With r2SCAN+rVV10, we obtain for Tl3PrS3 in P21/m an electron mass (along b) of 0.25 m_e, an electron mass (at 15° from the normal to the ab plane) of 0.30 m_e and an electron mass (at 15° from a) of 0.60 m_e.
With DFT (r2SCAN), we obtain for Cs2KGa9 in I-4m2 an electron mass (in the ab plane) of 0.15 m_e and an electron mass (along c) of 0.48 m_e.
With r2SCAN+rVV10, we obtain for α-bismuth monoiodide an electron mass (along b) of 0.11 m_e, an electron mass (along a) of 0.24 m_e and an electron mass (normal to the ab plane) of 6.4 m_e.
With r2SCAN+rVV10, we obtain for Sr2SnSe3 in Immm an electron mass (along b) of 0.066 m_e, an electron mass (along a) of 1.5 m_e and an electron mass (along c) of 6.4 m_e.
Calculations on KYb(SO4)2 in P-1 with DFT (r2SCAN) yield an electron mass (at 11° from a) of 21 m_e.
Calculations on Ca2Al2O5 (dicalcium aluminate) in Fmmm with DFT (r2SCAN) yield an electron mass (along b) of 0.47 m_e, an electron mass (along a) of 0.50 m_e and an electron mass (along c) of 0.51 m_e.
Calculations on CsTi2Cl7 in P21/m with r2SCAN+U+rVV10 yield an electron mass (along c) of 7.8 m_e.
Calculations on BaS3 in Aea2 with r2SCAN+rVV10 yield an electron mass (along b) of 0.68 m_e, an electron mass (along c) of 0.85 m_e and an electron mass (along a) of 7.8 m_e.